Computed values

Sc3RhZn8 intermetallic (Cm) by GGA-PBEsol => D(E) averaged from about 0.4 eV below to about 0.4 eV above E_F 0.531 states/eV per atom
lanthanum hydride (La2H5) (I41/amd) by HSE => D(E) averaged from about 0.4 eV below to about 0.4 eV above E_F 0.131 states/eV per atom
lithium barium aluminum sulfide (LiBa2AlS4) (P21/m) by r²SCAN => cell length a 7.236 Å, unit cell dimension b 6.989 Å, c-axis length 8.249 Å
La6Co2N (C2/m), (110) surface, 3.7 Å film by HSE => WF 2.27 eV
magnesium titanium sulfide (MgTi4S8) (R-3m), P atom occupying a S lattice site (3-fold site), 1 in 32 by PET-OMat-S (machine-learned potential) => ΔE_sub 1.68 eV
ordered Ba0.5Sr0.5F (R-3m), (11-20) surface, 6.6 Å film by HISS+SOC => WF 2.08 eV
NbMn4In intermetallic (F-43m), Hg atom occupying an In lattice site, 1 in 4 by HSE12 => D(E) averaged from about 0.4 eV below to about 0.4 eV above E_F 0.309 states/eV per atom, spin polarization near the Fermi level 22.08 %, total spin magnetic moment of the cell 54.94 Bohr magnetons, maximum local spin moment 3.787 Bohr magnetons
NdCo2B2 (I4/mmm), (100) surface, 3.5 Å film by PBEsol+SOC => WF 3.04 eV